{"compound": "Al,Ga-codoped polar orthorhombic (Pca2_1) ZrO2 with Al on 3.12% and Ga on 3.12% of the cation sites and compensating vacancies on 1.56% of the O sites", "system": "unstressed, one Zr30AlGaO63 special quasi-random structure, single-domain, long axis labelled 1, positive 3 along the polarization relative to the fluorite parent phase", "method": "r²SCAN+rVV10", "remark": "not checked against measurements", "piezoelectric constant e31 [C/m²]": -1.51, "piezoelectric constant e32 [C/m²]": -2.12, "piezoelectric constant e15 [C/m²]": -0.23, "piezoelectric constant e24 [C/m²]": 1.06}
{"compound": "wurtzite Al0.67Sc0.33N with B on 8.33% of the cation sites", "system": "(0001) film at +3% biaxial strain, one quasi-random Al28Sc16B4N48 cell, single domain", "method": "r²SCAN", "remark": "not checked against measurements", "piezoelectric constant e31 [C/m²]": -0.62, "piezoelectric constant e15 [C/m²]": -0.07, "piezoelectric constant e31,f of a clamped film [C/m²]": -3.23}
{"compound": "ZrO2:Mg (Pca2₁, 3.12% cation-site substitution, 1.56% of O sites vacant for charge balance)", "system": "(001)-oriented film, ε = -2% (biaxial), one Zr31MgO63 special quasirandom structure, monodomain, x1 along the long cell axis, x3 along P referenced to fluorite", "method": "r²SCAN", "remark": "not checked against measurements", "piezoelectric constant e31 [C/m²]": -0.73, "piezoelectric constant e32 [C/m²]": -1.87, "piezoelectric constant e15 [C/m²]": -0.06, "piezoelectric constant e24 [C/m²]": 0.85}
{"compound": "ZrO2:Tm (Pca2₁, 12.5% cation-site substitution, 3.12% of O sites vacant for charge balance)", "system": "unstressed, one Zr28Tm4O62 special quasi-random structure, single-domain, long axis labelled 1, positive 3 along the polarization relative to the fluorite parent phase", "method": "r²SCAN", "remark": "not checked against measurements; the polar phase is strongly distorted", "piezoelectric constant e31 [C/m²]": -0.07, "piezoelectric constant e32 [C/m²]": -0.77, "piezoelectric constant e15 [C/m²]": 0.25, "piezoelectric constant e24 [C/m²]": 0.91}
{"compound": "polar orthorhombic (Pca21) Hf0.5Zr0.5O2 with Ge on 6.25% of the cation sites", "system": "(001) film at -3% biaxial strain, one quasi-random Hf15Zr15Ge2O64 cell, single domain, axis 1 the long one and 3 along the polarization as counted from fluorite", "method": "GGA-PBEsol", "remark": "not checked against measurements", "piezoelectric constant e31 [C/m²]": -0.80, "piezoelectric constant e32 [C/m²]": -1.68, "piezoelectric constant e15 [C/m²]": -0.04, "piezoelectric constant e24 [C/m²]": 0.75}
{"compound": "Hf0.5Zr0.5O2:Sc (Pca2₁, 12.5% cation-site substitution, 3.12% of O sites vacant for charge balance)", "system": "(001)-oriented film, ε = -2% (biaxial), one Hf14Zr14Sc4O62 special quasirandom structure, monodomain, x1 along the long cell axis, x3 along P referenced to fluorite", "method": "GGA-PBEsol", "remark": "not checked against measurements; the polar phase is strongly distorted", "piezoelectric constant e31 [C/m²]": 1.78, "piezoelectric constant e32 [C/m²]": -1.43, "piezoelectric constant e15 [C/m²]": 0.50, "piezoelectric constant e24 [C/m²]": 1.18}
{"compound": "Hf0.5Zr0.5O2:Tb (Pca2₁, 12.5% cation-site substitution, 3.12% of O sites vacant for charge balance)", "system": "unstressed, one Hf14Zr14Tb4O62 special quasi-random structure, single-domain, long axis labelled 1, positive 3 along the polarization relative to the fluorite parent phase", "method": "r²SCAN", "remark": "not checked against measurements", "piezoelectric constant e31 [C/m²]": -0.31, "piezoelectric constant e32 [C/m²]": -1.12, "piezoelectric constant e15 [C/m²]": 0.16, "piezoelectric constant e24 [C/m²]": 0.71}
{"compound": "HfO2:Mg (Pca2₁, 3.12% cation-site substitution, 1.56% of O sites vacant for charge balance)", "system": "(111)-oriented film, ε = +3% (biaxial), one Hf31MgO63 special quasirandom structure, monodomain, x1 along the long cell axis, x3 along P referenced to fluorite", "method": "GGA-PBEsol", "remark": "not checked against measurements", "piezoelectric constant e31 [C/m²]": -3.00, "piezoelectric constant e32 [C/m²]": -1.90, "piezoelectric constant e15 [C/m²]": -0.46, "piezoelectric constant e24 [C/m²]": 0.78}
{"compound": "Hf0.5Zr0.5O2:Sr (Pca2₁, 3.12% cation-site substitution, 1.56% of O sites vacant for charge balance)", "system": "(001)-oriented film, ε = -3% (biaxial), one Zr16Hf15SrO63 special quasirandom structure, monodomain, x1 along the long cell axis, x3 along P referenced to fluorite", "method": "GGA-PBEsol", "remark": "not checked against measurements", "piezoelectric constant e31 [C/m²]": -0.45, "piezoelectric constant e32 [C/m²]": -1.89, "piezoelectric constant e15 [C/m²]": 0.04, "piezoelectric constant e24 [C/m²]": 0.83}
{"compound": "Te-doped polar orthorhombic Hf0.5Zr0.5O2 (Pca2₁) with Te on 12.5% of cation sites", "system": "unstressed, one Hf14Zr14Te4O64 special quasi-random structure, single-domain, long axis labelled 1, positive 3 along the polarization relative to the fluorite parent phase", "method": "HSE", "remark": "not checked against measurements", "piezoelectric constant e31 [C/m²]": -1.41, "piezoelectric constant e32 [C/m²]": -0.87, "piezoelectric constant e15 [C/m²]": -0.54, "piezoelectric constant e24 [C/m²]": 0.63}
{"compound": "Hf0.5Zr0.5O2:Ba (Pca2₁, 3.12% cation-site substitution, 1.56% of O sites vacant for charge balance)", "system": "(001)-oriented film, ε = -3% (biaxial), one Zr16Hf15BaO63 special quasirandom structure, monodomain, x1 along the long cell axis, x3 along P referenced to fluorite", "method": "r²SCAN", "remark": "not checked against measurements", "piezoelectric constant e31 [C/m²]": -0.70, "piezoelectric constant e32 [C/m²]": -1.91, "piezoelectric constant e15 [C/m²]": -0.02, "piezoelectric constant e24 [C/m²]": 0.79}
{"compound": "ZrO2:Gd (Pca2₁, 6.25% cation-site substitution, 1.56% of O sites vacant for charge balance)", "system": "(001)-oriented film, ε = -1% (biaxial), one Zr30Gd2O63 special quasirandom structure, monodomain, x1 along the long cell axis, x3 along P referenced to fluorite", "method": "r²SCAN+rVV10", "remark": "not checked against measurements", "piezoelectric constant e31 [C/m²]": 0.10, "piezoelectric constant e32 [C/m²]": -1.74, "piezoelectric constant e15 [C/m²]": 0.08, "piezoelectric constant e24 [C/m²]": 0.97}
{"compound": "wurtzite GaN with Ca on 16.7% of the cation sites and Si on 16.7% of the cation sites", "system": "(0001) film at -2% biaxial strain, one quasi-random Ga32Ca8Si8N48 cell, single domain", "method": "GGA-PBEsol", "remark": "not checked against measurements", "piezoelectric constant e31 [C/m²]": -0.63, "piezoelectric constant e15 [C/m²]": -0.45, "piezoelectric constant e31,f of a clamped film [C/m²]": -0.76}
{"compound": "Ca-Si co-doped wurtzite AlN with 16.7% Ca and 16.7% Si on the cation sites", "system": "(0001) film, -3% biaxial strain, one Al32Ca8Si8N48 SQS, single-domain", "method": "DFT-LDA", "remark": "not checked against measurements", "piezoelectric constant e31 [C/m²]": -0.79, "piezoelectric constant e15 [C/m²]": -0.64, "piezoelectric constant e31,f of a clamped film [C/m²]": -1.04}
{"compound": "Sc/V co-substituted Pca2₁ ZrO2 (Sc on 9.38% of cation sites, V on 9.38% of cation sites)", "system": "unstressed, one Zr26Sc3V3O64 special quasi-random structure, single-domain, long axis labelled 1, positive 3 along the polarization relative to the fluorite parent phase", "method": "HSE", "remark": "not checked against measurements", "piezoelectric constant e31 [C/m²]": -1.05, "piezoelectric constant e32 [C/m²]": -0.98, "piezoelectric constant e15 [C/m²]": -0.64, "piezoelectric constant e24 [C/m²]": 0.24}
{"compound": "Hf0.5Zr0.5O2:La (Pca2₁, 12.5% cation-site substitution, 3.12% of O sites vacant for charge balance)", "system": "(111)-oriented film, ε = 0% (biaxial), one Hf14Zr14La4O62 special quasirandom structure, monodomain, x1 along the long cell axis, x3 along P referenced to fluorite", "method": "r²SCAN+rVV10", "remark": "not checked against measurements", "piezoelectric constant e31 [C/m²]": -1.46, "piezoelectric constant e32 [C/m²]": -1.65, "piezoelectric constant e15 [C/m²]": 0.16, "piezoelectric constant e24 [C/m²]": 0.54}